GeO2 on Ge(001), interstitial H (charge -1; 3.9 Å into the amorphous GeO2 from the interface; nearest its centre are H at 0.0 Å, H at 0.7 Å and O at 2.5 Å) in a stack
functional: PBEsol on HSE06 geometries
remark: atoms' shifts narrowly missed their lab check; one small model of the interface; a bond of the stack has broken
defect-induced ΔE_B(Ge 2p) (initial state, averaged over 2 atoms 3.2 Å from the defect center): -0.04 eV
defect-induced ΔE_B(O 1s) (initial state, averaged over 2 atoms 3.3 Å from the defect center): -0.08 eV
defect-induced initial-state ΔE_B(Ge 2p) for one atom at a distance of 3.3 Å from the defect center: -0.06 eV
change in O 1s binding energy on introducing the defect (initial-state model, single atom, lower in value of 2 kinds of site 3.4 Å from the defect centre): -0.06 eV
defect-induced ΔE_B(O 1s) (initial state, one atom 3.4 Å from the defect center, higher of 2 distinct values there): 0.00 eV
defect-induced initial-state ΔE_B(Ge 2p) for one atom at a distance of 3.4 Å from the defect center: -0.12 eV